Calculated properties

ordered RbBr0.5Cl0.5 (space group #166) by r²SCAN+rVV10 shifted to the HSE06 gap → onset of direct absorption at 1 per μm 5.74 eV, calculated onset above band gap 0.03 eV, onset of direct absorption at 10 per μm 6.69 eV, direct absorption at 589 nm 0.00 per μm, efficiency of an ideal solar cell 0.5 μm thick by direct absorption 0.0 %
Mn5Al8 (space group #217) by r2SCAN → net magnetic moment 0.00 μB per atom
CrTi3Te8 (space group #166) by r²SCAN+rVV10 → volume 27.9 Å³ per atom
Ba2WN3 (space group P-1) by r2SCAN → volume 19.7 Å³ per atom
PtCuAu2 (space group #160) by r2SCAN → reflectance (450 nm) 57 %, reflectance (550 nm) 63 %, reflectance (633 nm) 67 %, reflectance (650 nm) 68 %
potassium magnesium phosphate (space group #14) by r2SCAN → mean Bader charge (K) 0.88 e, mean Bader charge (Mg) 1.77 e, mean Bader charge (P) 3.88 e, mean Bader charge (O) -1.63 e
BaLaCuRuO6 (space group #1) by r2SCAN → formation energy -2.16 eV per atom
CoV3O8 (space group #45) by r²SCAN+U → mean Bader charge (Co) 1.51 e, mean Bader charge (V) 2.27 e, mean Bader charge (O) -1.04 e
Sc2Co3Cu (space group #166) by r2SCAN → quadrupole coupling size (Co) 16.3 MHz, highest NQR line (Co) 3.44 MHz, field gradient Vzz (Cu) -6.11 ×10²¹ V/m², field gradient's asymmetry (Cu) 0.00, quadrupole coupling size (Cu) 32.5 MHz, highest NQR line (Cu) 16.3 MHz
Ba3CaTiWO9 (space group #186) by r2SCAN → volume 15.0 Å³ per atom
Sr6PN (space group #12) by r²SCAN+rVV10 → electrons per atom (filled shells, P 3p) 5.0, band centre from the Fermi level (filled shells, P 3p) -2.14 eV, electrons per atom (filled shells, N 2p) 4.9, band centre from the Fermi level (filled shells, N 2p) -2.08 eV
Hf3Rh4Si4 (space group Immm) by r2SCAN → colour CIELAB (L*) 76, colour CIELAB (a*) 2, colour CIELAB (b*) -1, colour CIELAB (C*) 2